{"formula": "tetragonal CrIr2Rh", "sg": "I4/mmm", "case": "neutral Ir vacancy (VIr), supercell size: 32 atoms", "xc": "GGA-PBEsol", "density of states within about 0.4 eV of the Fermi energy [states/eV per atom]": 1.070, "near-EF spin polarization [%]": 13.49, "total spin moment ms of the cell [μ_B]": 8.602, "max. atomic spin moment ms [μ_B]": 1.452}